First-principles data

* S substituting for Al at the Σ3 (111)[1-10] symmetric tilt grain boundary in CsCl-type NiAl, substituting for Al 1.8 Å from the boundary plane, one solute atom per 0.57 nm²: r²SCAN (remark: not checked against measurements) impurity segregation energy with respect to a substitutional lattice site in bulk NiAl (negative if bound) -0.96 eV